Calculated properties

r²SCAN+rVV10 predicts that the (010) surface of orthorhombic W3Mo2 (space group Fmmm, #69) (8.9 Å slab) has a computed band gap of 0.00 eV.
HSE06 predicts that the (10-10) surface of Sc4Ni2ZnGa (space group R-3m) (5.3 Å film) (remark: doubtful: it includes the strain energy of another functional's geometry) has a surface energy of 1.49 J/m2.
HLE17 gives the (100) surface of orthorhombic Ga5PSb4 (space group Imm2, #44) (4.2 Å slab) an electron affinity of 4.62 eV.
HSE06 predicts that neutral interstitial F in orthorhombic Ga5AlN6 (space group Pmm2, #25) (48-atom supercell, referenced to the pure elements) (remark: doubtful: it includes the strain energy of another functional's geometry) has a defect formation energy of 1.80 eV.
r2SCAN predicts that a neutral Sc vacancy in tetragonal ScRhAu2 (space group P4/mmm, #123) (periodic cell with 32 atoms) has a density of states within about 0.4 eV of the Fermi level of 0.347 states/eV per atom.
HSE06 predicts that a neutral Ag-on-Au antisite in NiAuAgIn2 (space group P3m1) (30-atom cell, from the pure elements) (remark: doubtful: it includes the strain energy of another functional's geometry) has a defect formation energy of 0.24 eV.
SOGGA predicts that a neutral Fe-on-Sn antisite in hexagonal Y3FeAl3Sn2 (space group P-62m, #189) (27-atom supercell, referenced to the pure elements) (remark: doubtful: it includes the strain energy of another functional's geometry) has a defect formation energy of 3.29 eV.
PBEsol gives a Ge atom occupying a Ga lattice site (next to 1 In and 3 S) in a sheet of In2Ga2S3Se (25% Ge-doped) (remark: doubtful) a work function of 4.58 eV.
PET-OMat-S (machine-learned potential) predicts that monoclinic VSn2TaTe7Se (space group Pm, #6) (remark: doubtful: it includes the strain energy of another functional's geometry) has an energy of formation of -0.23 eV/atom.
PBEsol gives V12RuGe3 (space group Pmmm) a density of states within about 0.4 eV of the Fermi level of 0.999 states/eV per atom.
BEEF-vdW gives orthorhombic Cs2KRbMg2Cd2Sb4 (space group Fmm2, #42) (remark: doubtful: the gap is so narrow that the bands may be inverted) a hole mass (harmonic mean over directions) of 0.422 m_e.
r2SCAN gives a Cl atom occupying a F lattice site (site 1 of 4) in monoclinic MgAu2F8 (space group P2_1/c, #14) (1 out of 32) a substitution energy of 1.71 eV.